DFT results

Formula; Case; Theory; Remark; ⁷¹Ga quadrupole coupling C_Q (eQV_zz/h) [MHz]
amorphous InGaZnO4 of low density (5.24 g/cm³); Ga atom (bonded to 4 O at 1.79 to 1.89 Å), defect-free, quenched sample 4; HSE06 on r2SCAN geometries; "such values missed their lab check; a learned potential made the glass"; 16.1